At the DFT-PBEsol level, B3Al2P2Sb3 (#160) shows a ΔHf of 0.0 eV per atom.

At the DFT-HSE06 level, CuCaSr2 (#99) (remark: doubtful: it includes the strain energy of another functional's geometry) shows a ΔHf of 0.0 eV per atom.

According to DFT-r2SCAN, Zn3Cd2Se3Te2 (#160) (biaxially strained by +1% in the (11-20) plane) has an a of 4.276 angstrom, a unit-cell parameter c of 53.11 angstrom, a calculated density of 5.460 g cm⁻³, a mean nearest-neighbour (NN) spacing of 2.564 angstrom, a shortest Te–neighbor distance in the first coordination shell of 2.629 angstrom and a distance from Te to its farthest first-shell neighbor of 2.817 angstrom.

According to DFT-r2SCAN, InYAgNaI6 (#146) has a volume of 40 Å³/atom.

At the DFT-r2SCAN level, NiRhCaSi2 (#119) shows a volume of 16 Å³/atom.

At the DFT-r2SCAN level, SrRh2As2 (I4/mmm) (remark: without LO-TO splitting) shows a maximum zone-center phonon frequency (no LO-TO splitting) of 243 cm-1.

At the DFT-r2SCAN level, CuAg2PSe4 (#82) shows a volume of 23 Å³/atom.

At the r²SCAN+rVV10 level, CrSeTe (#156) shows a net spin moment of 0.8 μ_B/atom.